With rev-vdW-DF2, we obtain for ScGe₂SbTe₅ (P3m1, no. 156) (at 2 GPa) a volumetric strain of -4.128 %.